When a strontium–tin defect pair ($\mathrm{Sr_{Hf}}$–$\mathrm{Sn_{Hf}}$) in monoclinic hafnia (charge -1, spin 1/2, about C1 symmetry, nucleus: Hf with 7 O at 2.04 to 2.21 Å, 2.17 Å from the atom with the most spin) is calculated with DD-PBE0 on HSE06 geometries (remark: this charge is never the stable one), the Voronoi atomic spin population ρ is -0.006 electrons. We ran hybrid DFT (HSE06) on one F atom replacing one O atom in a-InGaZnO$_4$ at a reduced density of 5.53 g/cm³ (O site with d(O–Ga) = 1.91 Å and d(O–Zn) = 2.01, 2.03, 2.19 Å in the defect-free cell) (remark: a learned potential made the glass; not checked against measurements; one site in one model) and found that its Fermi level, counted upwards from the conduction band minimum, at which the ion takes two electrons and parts into a neutral O vacancy and a distant ion (charge +1) is 0.49 eV. We ran DFT (r2SCAN) on an O atom (bonded to 3 In and 1 Zn; 3.62 Å from the defect) at an O vacancy (charge +2; the missing O was bonded to 4 In; nearest metals In at 2.0 Å, In at 2.2 Å, In at 2.3 Å, In at 2.3 Å and Ga at 3.4 Å) in amorphous indium gallium zinc oxide with an atomic ratio of In:Ga:Zn = 10:1:1 (remark: such values missed their lab check; a learned potential made the glass; the sign means little, as η is near 1) and found that its nuclear quadrupole coupling constant C_Q of ¹⁷O is 2.80 MHz and its EFG tensor asymmetry is 0.96. We ran binary-encounter-Bethe (BEB) theory on G0W0 levels//ωB97X-D3(BJ) on gaseous AlMeCl2 (name: dichloro(methyl)aluminium) (remark: not checked against measurements) and found that its electron-impact TICS at 100 eV is 12.0 Å², its electron-impact TICS at 200 eV is 9.17 Å², its electron-impact TICS at 500 eV is 5.20 Å² and its electron-impact TICS at 1000 eV is 3.11 Å². We ran r²SCAN-D4//ωB97X-D3(BJ) on the gas-phase dissociative electron attachment e⁻ + Pt(CO)2(NMe3) → Pt(CO)2⁻ + NMe3 (remark: not checked against measurements) and found that its E$_{th}$ (thermochemical, 0 K) is -0.41 eV. We ran DFT-PBEsol on (Li, Y)-codoped w-ZnO with Li on 8.33% and Y on 8.33% of cation sites (fully relaxed, single Zn$_{40}$Li$_4$Y$_4$O$_{48}$ SQS) (remark: not checked against measurements) and found that its lattice constant a is 3.282 angstrom and its c-axis lattice parameter is 5.168 angstrom. We ran RPBE//r²SCAN+rVV10 on a neutral S atom on C's site in clean diamond(001)-2×1 (periodic surface cell, 1.01 nm²) (remark: r2SCAN+rVV10 missed its lab check; a carrier lies partly on the slab's underside; a structure isn't fully relaxed; its electronic state is in doubt; the reference's carrier lies at the surface, so it depends on that one's depth) and found that its segregation energy from layer 9 to layer 2, negative if favorable is -5.59 eV. When polar orthorhombic (Pca21) Hf0.5Zr0.5O2 with La on 6.25% of the cation sites, compensating vacancies on 1.56% of the O sites and uncompensated vacancies on 1.56% of the O sites (stress-free, one quasi-random Hf15Zr15La2O62 cell, uniform polarization reversal with oxygen crossing the cation planes, through Pbcm) is calculated with DFT-PBEsol (remark: not checked against measurements; an electronic state is unsure), the ΔE(reversed − initial), same dopant site occupancy is 3.2 meV per formula unit. When antipolar orthorhombic (Pbca) ZrO2 with La on 12.5% of the cation sites and compensating vacancies on 3.12% of the O sites (clamped to the polar phase's (111) plane at +2% biaxial strain, in its own lowest orientation, one quasi-random Zr28La4O62 cell) is calculated with DFT (r2SCAN) (remark: not checked against measurements), the ΔE relative to the m-phase film is -16.3 meV per formula unit. We ran rev-vdW-DF2//r²SCAN+rVV10 on the reaction OH(surface) + 1/2 Br2(g) → Br(surface) + 1/2 O2(g) + 1/2 H2(g) on hydroxylated (111) face of MgO with bromine in place of 1.1 of the original 13.1 bridge-bonded OH groups per square nanometer (0.92 nm^2 surface supercell) (remark: not checked against measurements) and found that its mean differential reaction energy over the range from zero to this coverage is 1.61 eV. We ran optB88-vdW//rev-vdW-DF2 on the reaction Al(Me-amd)(CH3)* → Al(Me-amd)* + CH3* on Al-terminated Ni2Al3(10-11) (Me-amd: N,N'-dimethylacetamidinate) (remark: the same calculation in rev-vdW-DF2 missed its lab check; the saddle has no imaginary mode on a rigid slab) and found that its activation energy from the adsorbed reactant is 1.48 eV. We ran DFT (r2SCAN) on an O atom (bonded to 1 In, 1 Ga and 1 Zn; 2.72 Å from the defect) at an O vacancy with one H 2.1 Å away (charge -1; as H on metal; the missing O was bonded to 3 In; the metals nearest to the vacant site are In at 1.8 Å, In at 2.1 Å, In at 2.5 Å, In at 3.7 Å and In at 3.7 Å) in amorphous indium gallium zinc oxide with an atomic ratio of In:Ga:Zn = 3:1:2 (remark: such values missed their lab check; a learned potential made the glass; the structure isn't a minimum in HSE06; it may ionize in a larger cell; metals trap two of the electrons, and in HSE06 such forms are almost never as stable as charge +1) and found that its nuclear quadrupole coupling constant C_Q of ¹⁷O is -5.07 MHz and its EFG tensor asymmetry is 0.60. When an ordered monolayer of the thiol C7H8S (R-SH → RS* + H*, R = benzyl, H* on a surface anion) on bare (0001) surface of α-Al$_2$O$_3$ (packing density 5.11 molecules/nm², 2 per supercell) is calculated with rev-vdW-DF2 (remark: this kind of calculation missed its lab check), the molecular layer thickness, taken as the vertical distance from the uncoated surface's top atom to the layer's top atom, H not counted is 7.8 angstrom. When oxygen-site carbon ($\mathrm{C_{O}}$) in HZO (HfZrO$_4$) (Pc) (2Hf+2Zr-coordinated O site (mean 2.19 Å), net spin polarization 1 μB in the +5 charge state and 0 μB in the +4 charge state) is calculated with DFT (r2SCAN) (remark: it has rearranged away from the named sites; one charge is never the lowest (negative U); an unsure charge correction; a lower structure may be missing; the host also self-traps holes; such energies were too low in their lab check), the Franck-Condon photoionization energy for hole release from charge +5 is 2.53 eV. We ran HSE06-D3(BJ)//r²SCAN+rVV10 with a ωB97M-V cluster correction on the etch step (*N)2(*NH)SiF + Cl(g) → (*N)2SiClF + *NH• (Cl• breaking the Si-N back bond (to *NH), from the Si side) on β-phase Si$_3$N$_4$(0001) with surface densities of 6.0 nm⁻² for fluorine and 6.0 nm⁻² for NH (1.50 nm^2 surface supercell) (remark: r2SCAN+rVV10 missed its lab check on barriers; a higher saddle may lie on the way; a lower path may exist; any barrier to the etchant's arrival is left out; semilocal DFT tends to lower or remove radicals' barriers; the saddle covers only a later part of the step; the saddle may be that of another motion; without the halogen atom's spin-orbit coupling) and found that its relative energy of the transition state, with the separated reactants as zero is 4.35 eV. We ran DFT (r2SCAN) on a near-interface Ge vacancy, SiO$_2$ on relaxed (001) Si$_{0.25}$Ge$_{0.75}$ (9.0 Å deep in Si$_{0.25}$Ge$_{0.75}$ from interface 2, site coordinated by 3 Ge and 1 Si) (remark: one site in one model; one charge is only metastable; not converged with the cell's size; the same calculation in HSE06 missed its lab check) and found that its E(-2/-3) − E$_V$, with E$_V$ of Si$_{0.25}$Ge$_{0.75}$ is 0.65 eV and its E(-3/-4) − E$_V$, with E$_V$ of Si$_{0.25}$Ge$_{0.75}$ is 0.99 eV. When an ordered monolayer of the alkyne C20H38 (R-C≡CH → RCC* + ½ H2, R = octadecyl) on bare Al(111) (4.15 molecules per nm², 2 per cell) is calculated with rev-vdW-DF2, the number of tail bonds in the gauche conformation is 0 per cell, the average number of bonds anchoring the adsorbate to the surface is 1.5 per molecule and the avg. bond length, adsorbate C to substrate Al is 2.11 angstrom. When an In atom (bonded to 6 O at 2.10 to 2.29 Å) in amorphous indium gallium zinc oxide with an atomic ratio of In:Ga:Zn = 3:2:1 (no defects, quench #7) is calculated with r²SCAN with semicore states (remark: such values missed their lab check, which had only other elements; a learned potential made the glass), the ¹¹⁵In quadrupolar coupling constant C_Q is -183 MHz. We ran ωB97M-V/SMD//B3LYP-D4 on the aqueous cleavage of the Si-O bond of SiF-O at a corner of the prism Si6O9, on the edge between its two triangles, whose other corners bear H (a cluster model of SiO2) by OH⁻ (microsolvated by 3 extra waters, 1 mol/L etchant, associative route) (remark: this method missed its lab check) and found that its ΔG‡(25 °C, largest rise from reactants or any earlier minimum) is 46.8 kJ mol⁻¹, its log10 of the pseudo-first-order Eyring rate constant per bond in s⁻¹ at 25 °C and 1 mol/L etchant is 4.6 and its log_10 of the per-bond second-order Eyring rate constant (M⁻¹ s⁻¹) at 25 °C in the dilute limit is 4.6. When aqueous acid attack by H$_3$O⁺ on cluster-modeled CdTe (Cd(OH)(H$_2$O)$_2$-TeH) with hydrolytic Cd-Te bond rupture (reactants plus 3 explicit H2O, etchant conc. 1 M, hydrolysis route) is calculated with r²SCAN-D4/SMD//B3LYP-D4 (remark: this method missed its lab check; a structure keeps a stray imaginary mode; includes the metal's uptake of water; the metal may hold too few waters), the ΔG$_{RC}$ relative to isolated reactants (T = 25 °C) is -47.4 kJ mol⁻¹, the transition-state free energy relative to infinitely separated reactants at 25 °C (Cd–O bond forms as Cd–Te bond breaks) is 4.8 kJ mol⁻¹ and the relative Gibbs energy of the post-reaction complex (25 °C, separated reactants as zero) is -7.7 kJ mol⁻¹. When an O atom (bonded to 3 Al at 1.77 to 1.84 Å; 2.6 Å from the defect's centre; 3.8 Å into the amorphous Al2O3 from the other interface) at an O vacancy (charge +2; 5.2 Å into the amorphous Al2O3 from the interface) in a stack of a-ZrO$_2$-coated a-Al$_2$O$_3$ is calculated with r²SCAN ΔSCF on HSE06 geometries (remark: atoms' shifts narrowly missed their lab check; one small model of the interface; includes a wider rearrangement of the stack; includes this model's interface dipole), the core-level shift (CLS) of O 1s from its mean binding energy inside the pristine (defect-free) amorphous ZrO$_2$ is 1.35 eV. When SiH$_2$Br$_2$ + AlH$_3$ → SiH$_3$Br + AlH$_2$Br (gas-phase ligand exchange) is calculated with ωB97M-V//ωB97X-D3(BJ) (remark: not checked against measurements), the H(TS) − H(separated reactants) at 298 K on the singlet (S = 0) surface is 0.5 kJ mol⁻¹. We ran RPBE on r²SCAN+rVV10 geometries on a zero-bias MIM junction of FE ZrO$_2$(001) (Pca2_1) with Nb(110) on both sides (8-cation-plane slab, niobium in the bcc structure strained in plane to fit the ferroelectric, abrupt interfaces, no domain walls, polarization taken relative to the cubic CaF2-type phase) (remark: the same calculation in HSE06 missed its lab check) and found that its electron Schottky barrier height with polarization pointing toward the interface is 0.65 eV. When iridium diffusing by the vacancy mechanism in tungsten carbide (WC) (P$\bar{6}$m2) (W-substitutional, in a pair with V_W, rich limits at Δμ$_i$ = 0 or zero vacancy formation energy, whichever is reached first, without other compounds) is calculated with PBEsol on r²SCAN geometries (remark: the same calculation in r2SCAN missed its lab check; diffusion in real samples may be far faster), the Q with thermal equilibrium vacancies (W-rich limit) is 10.48 eV and the Q with thermal equilibrium vacancies (C-rich limit) is 9.98 eV.